At the r²SCAN+rVV10 level, Hf2CaS4 (P2/m) shows a net magnetic moment μ of 0.00 μ_B/atom.
According to r2SCAN, YIn6P7S28 (I-4) has a net magnetic moment μ of 0.00 μ_B/atom.